## Rb3O (space group P63/mcm)
r2SCAN+rVV10 results
net spin moment: 0.0 μB/atom

## 2H ε-gallium(II) selenide
r2SCAN+rVV10 results
net spin moment: 0.0 μB/atom

## Co4Sn6Te3S3 (space group R-3, no. 148)
r²SCAN results
net spin moment: 0.0 μB/atom

## TaNiAl (space group F-43m, no. 216)
r²SCAN results
net spin moment: 0.0 μB/atom

## Lu4HfO8 (space group Cmcm, no. 63)
r²SCAN results
net spin moment: 0.0 μB/atom

## MgZnSb4 (space group Pc)
r²SCAN results
net spin moment: 0.0 μB/atom

## BeGe4O9 (space group P21/m)
HSE06 results
net spin moment: 0.0 μB/atom

## AlNb3O6 (space group P6322)
HSE06 results
net spin moment: 0.0 μB/atom

## CsTaW6SbO24(NO2) (space group P1, no. 1)
r2SCAN+U results
net spin moment: 0.0 μB/atom

## Ti3InN (space group Cmcm)
r²SCAN results
net spin moment: 0.0 μB/atom

## Ta2W3Si10 (space group I4/mmm, no. 139)
r²SCAN results
net spin moment: 0.0 μB/atom

## HgCdTe2 (space group I-42d, no. 122)
r2SCAN+rVV10 results
net spin moment: 0.0 μB/atom

## Cd4Se3S (space group P63mc)
r²SCAN results
net spin moment: 0.0 μB/atom

## Cs2H (space group Pbcn)
r2SCAN+rVV10 results
remark: the magnetic order is undecided
net spin moment: 0.3 μB/atom

## BiScCl6 (space group R3, no. 146)
r²SCAN results
net spin moment: 0.0 μB/atom

## ilmenite-type CuVO3 (space group R-3, no. 148)
r2SCAN+U results
net spin moment: 0.0 μB/atom